Calculated properties

| crystal | space group | system | theory | remark | result |
|---|---|---|---|---|---|
| Nb4RhTi4 | I4/mmm | Ta_{Nb} defect, 1 in 12 | rev-vdW-DF2 | - | mean density of states in a window of roughly ±0.4 eV centred on E_F 1.368 states/eV per atom |
| MoS2Se2V | Pm | Vac_{Se}⁰ defect (site 3 of 4), 24-atom cell, from the pure elements | r2SCAN+D3(BJ) | - | formation enthalpy 2.21 eV |
| GeSi3 | P3m1 | neutral Ge vacancy (site 2 of 2), 32-atom cell, Ge-rich | r²SCAN | - | formation enthalpy 3.55 eV |
| MgSeTe3Zn3 (010) surface | Cm | 4.3 Å film | GGA-PBEsol | - | theoretical bandgap 2.73 eV |
| Co2HfSi2 | I4/mmm | Mn_{Co} defect, 1 in 10 | HSE06 | - | mean density of states in a window of roughly ±0.4 eV centred on E_F 0.291 states/eV per atom |
| InRu4Sc5 (110) surface | P4/mmm | 9.1 Å film | r2SCAN+D3(BJ)-ATM | - | work function φ 4.03 eV |
| CdI2-type CaI2 | P-3m1 | sheet, 4 layers | MGGAC | - | electron affinity 2.59 eV |
| Ba3BiO | R-3m | Si_{Bi} defect, 1 in 7 | HSE06 | - | mean density of states in a window of roughly ±0.4 eV centred on E_F 0.441 states/eV per atom |
| spinel Co2CuO4 | - | V_{O}⁰ defect, 28-atom cell, from the pure elements | r²SCAN | - | formation enthalpy 3.73 eV |
| AlCoIrV | F-43m | - | PBEsol+DMFT | - | largest persistent d-electron local moment in the paramagnet 1.230 μ_B; maximum equal-time d-shell moment 1.854 μ_B |
| Ag4PdSr | F-43m | O_{i}⁰ defect, 24-atom cell, from the pure elements | r²SCAN | - | formation enthalpy -1.76 eV |
| BaMnO8S2 | R-3 | Cu_{i}⁰ defect, 36-atom cell | r²SCAN | - | total spin magnetic moment of the cell 14 μ_B; maximum local spin moment 4.407 μ_B |
| Pd4Te (101) surface | P-421c | 7.9 Å film | LDA (VWN) | - | mean density of states in a window of roughly ±0.2 eV centred on E_F 0.789 states/eV per atom |
| LuMoO6Ra2 | Fm-3m | - | r2SCAN+D3(BJ) | - | mean density of states in a window of roughly ±0.2 eV centred on E_F 0.392 states/eV per atom |
| Ba2PSbSn (100) surface | P21/m | 22.1 Å film | GGA-PBEsol | doubtful | work function φ 2.87 eV |
| Co2Al3 | I4/mmm | Zn substituting for Co, 1 in 10 | LDA | doubtful: it includes the strain energy of another functional's geometry | substitution energy 1.59 eV |